Sr<sub>3</sub>LaZr<sub>4</sub>AsO<sub>11</sub> (P2<sub>1</sub>, no. 4); r2SCAN meta-GGA; volume 15 Å^3/atom
Mg<sub>14</sub>Cd<sub>6</sub>Zn<sub>14</sub>TeSe<sub>35</sub> (Cm, no. 8); HSEsol; volume 25 Å^3/atom
SrMg<sub>2</sub>F<sub>6</sub> (P-31m, no. 162); r2SCAN meta-GGA; volume 14 Å^3/atom
SiTeS (P2<sub>1</sub>/c, no. 14); r2SCAN+rVV10; volume 29 Å^3/atom
Mn<sub>2</sub>Fe<sub>3</sub>AlB<sub>4</sub> (Pmmm, no. 47); r2SCAN meta-GGA; volume 9 Å^3/atom
BaTaN2 (P4/nmm); r2SCAN meta-GGA; volume 17 Å^3/atom
Mn<sub>2</sub>VAl (Fm-3m, no. 225); r2SCAN meta-GGA; volume 14 Å^3/atom
RbZr<sub>5</sub>ON<sub>5</sub> (P2<sub>1</sub>/m, no. 11); r2SCAN meta-GGA; volume 13 Å^3/atom